Computed values

| compound | symmetry | system | theory | result |
|---|---|---|---|---|
| TaAu4 | I4/mmm | Ti substituting for Ta, 1 in 5 | HSE | energy of substitution -0.64 eV |
| Sc5GeSeS4 | C2/m | - | HSE12s | DOS within ~0.4 eV of E_F 0.178 states/eV per atom; ΔE_mix vs. C2/m Sc5GeSe5 and C2/m Sc5GeS5 0.565 meV per atom |
| Nb3V4Sn2 | P-3m1 | - | r²SCAN | volume per atom 16.4 Å³/atom |
| Ba2H3Br | P-3m1, no. 164 | substitutional Se impurity at the Br site, 1/9 substitution | r2SCAN+D4 | computed gap between the highest occupied and lowest unoccupied levels 0.000 eV |